Computed values

CuHg2GaTe4 (#8) by HSE06 => energy of formation -0.3 eV per atom